Calculated properties

| Formula | Space group | Functional | Formation energy from the elements [eV/atom] |
|---|---|---|---|
| YPd2 | Imma | r2SCAN | -0.79 |